{"formula": "[GaCl(H2O)5]2+ cation in aqueous media", "case": "octahedral, singlet", "xc": "B3LYP-D4/C-PCM with no outer waters", "bond length from Ga to Cl [Å]": 2.242, "shortest bond length from Ga to water [Å]": 2.024, "longest bond length from Ga to water [Å]": 2.042}